Computed values

crystal & case & theory & remark & lower limit of log_10[R$_{uptake}$(Cu(111))/R$_{uptake}$(Al$_{2}$O$_{3}$)] at 250 °C & lower limit of log_10[R$_{uptake}$(Cu(111))/R$_{uptake}$(Al$_{2}$O$_{3}$)] at 350 °C & upper limit of the common logarithm of the uptake rate on Cu(111) divided by that on Al$_{2}$O$_{3}$, 250 °C & upper limit of the common logarithm of the uptake rate on Cu(111) divided by that on Al$_{2}$O$_{3}$, 350 °C \\
\hline
bare Cu(111) versus amorphous Al2O3 with 7.2 OH per nm² & initial uptake of HfCl4 after the inhibitor acetic acid (100 Pa; a full layer wherever it stays), precursor at 10 Pa & transition-state theory on optB88-vdW//r2SCAN+rVV10 (no better than guessing on published processes) & r2SCAN+rVV10 missed its lab check on sticking probabilities; first steps on ideal surfaces, not a film's selectivity; one patch of a glass that a learned potential made; the limits are for a further step that takes 1 s or no time; the slab has a lower form; this approach missed its lab check on selectivity; uptake on Al2O3 is rough; uptake on Cu(111) is rough & -0.1 & 7.5 & 22.5 & 21.9 \\